ZrCo2GaAl4 in I4/mmm; r²SCAN; absorption of a small sphere in water (400 to 700 nm): 12 μm²/μm³; absorption of a small sphere in water (700 to 1350 nm): 5.0 μm²/μm³
Ti6O2N in #162; r²SCAN; absorption of a small sphere in water (400 to 700 nm): 13 μm²/μm³; absorption of a small sphere in water (700 to 1350 nm): 4.8 μm²/μm³
AuBiSb2 (gold bismuth antimonide) in #12; r2SCAN+rVV10; absorption of a small sphere in water (400 to 700 nm): 7.0 μm²/μm³; absorption of a small sphere in water (700 to 1350 nm): 1.7 μm²/μm³
intermetallic La4MgZn3 in #47; r²SCAN; absorption of a small sphere in water (400 to 700 nm): 19 μm²/μm³; absorption of a small sphere in water (700 to 1350 nm): 4.8 μm²/μm³
intermetallic Zr2Ti3Al in #190; r²SCAN; absorption of a small sphere in water (400 to 700 nm): 12 μm²/μm³; absorption of a small sphere in water (700 to 1350 nm): 4.1 μm²/μm³
intermetallic Ti3Pd12Zn in #123; r²SCAN; absorption of a small sphere in water (400 to 700 nm): 8.6 μm²/μm³; absorption of a small sphere in water (700 to 1350 nm): 2.1 μm²/μm³
Y4AuSe2S in P2/m; r²SCAN; absorption of a small sphere in water (400 to 700 nm): 27 μm²/μm³; absorption of a small sphere in water (700 to 1350 nm): 11 μm²/μm³
LaRuGa in Pnma; r²SCAN; absorption of a small sphere in water (400 to 700 nm): 13 μm²/μm³; absorption of a small sphere in water (700 to 1350 nm): 4.9 μm²/μm³
U2AsN2 in #164; r²SCAN; absorption of a small sphere in water (400 to 700 nm): 13 μm²/μm³; absorption of a small sphere in water (700 to 1350 nm): 4.2 μm²/μm³
LaY4Te5 (lanthanum yttrium telluride) in #71; r2SCAN+rVV10; absorption of a small sphere in water (400 to 700 nm): 27 μm²/μm³; absorption of a small sphere in water (700 to 1350 nm): 18 μm²/μm³
CaY2HfN4 (calcium yttrium hafnium nitride) in #10; r²SCAN; absorption of a small sphere in water (400 to 700 nm): 9.8 μm²/μm³; absorption of a small sphere in water (700 to 1350 nm): 3.0 μm²/μm³
Zr2Pd9In in I4mm; r²SCAN; absorption of a small sphere in water (400 to 700 nm): 9.8 μm²/μm³; absorption of a small sphere in water (700 to 1350 nm): 3.8 μm²/μm³
Sc2MgN in Cmcm; r²SCAN; absorption of a small sphere in water (400 to 700 nm): 27 μm²/μm³; absorption of a small sphere in water (700 to 1350 nm): 7.4 μm²/μm³
Pd6AuSb2 (palladium gold antimonide) in #12; r²SCAN; absorption of a small sphere in water (400 to 700 nm): 21 μm²/μm³; absorption of a small sphere in water (700 to 1350 nm): 5.5 μm²/μm³
intermetallic Pd9AuAl2 in #123; r²SCAN; absorption of a small sphere in water (400 to 700 nm): 19 μm²/μm³; absorption of a small sphere in water (700 to 1350 nm): 4.2 μm²/μm³
NaCl-type HoSe; r²SCAN; absorption of a small sphere in water (400 to 700 nm): 58 μm²/μm³; absorption of a small sphere in water (700 to 1350 nm): 3.3 μm²/μm³